{"compound": "Pb2Sc2Te5", "space_group": "Cm", "method": "SevenNet-l3i5 (machine-learned potential)", "lowest optical phonon at the zone centre (negative if imaginary) [cm⁻¹]": 23.26}
{"compound": "ordered Sc0.5In0.5N", "space_group": "R-3m, no. 166", "method": "DFT (LDA)", "lowest optical phonon at the zone centre (negative if imaginary) [cm⁻¹]": 137.3}
{"compound": "Ba2PbSn3O9", "space_group": "P4/mmm, no. 123", "system": "+2.4% shear strain between [100] and [001]", "method": "DFT-PBE", "mean distance to the nearest neighbour [Å]": 2.242, "shortest distance from Ba to its first shell of neighbours [Å]": 2.922, "longest distance from Ba to its first shell of neighbours [Å]": 2.988}
{"compound": "8H-ZnS", "space_group": "P63mc", "system": "-0.5% biaxial strain in the (10-10) plane", "method": "DFT-PBE", "lattice constant c [Å]": 25.01, "density [g/cm³]": 4.044, "mean distance to the nearest neighbour [Å]": 2.349, "shortest distance from S to its first shell of neighbours [Å]": 2.348, "longest distance from S to its first shell of neighbours [Å]": 2.355, "strain normal to the (10-10) plane [%]": 0.395, "experiment": "unstrained ZnS (8H, P63mc): a = 3.82, c = 24.96 Å; unstrained ZnS (phase not stated): density = 4.08 g/cm³ (CVD)"}